With r²SCAN, we obtain for AlLaC (space group Cmcm) a density of 5.211 g cm⁻³, a mean nearest-neighbour distance of 2.255 Å, an a of 3.494 Å, a unit-cell parameter b of 11.88 Å, a c lattice constant of 5.462 Å and a mean bond length between the La site and its 4 nearest neighbours of 2.679 Å.
Calculations on NbTi (space group Pmm2) with GGA-PBEsol yield a density of 6.901 g cm⁻³, a mean nearest-neighbour distance of 2.780 Å, an a of 4.580 Å, a unit-cell parameter b of 4.596 Å, a c lattice constant of 6.436 Å and a mean bond length between the Ti site and its 8 nearest neighbours of 2.808 Å.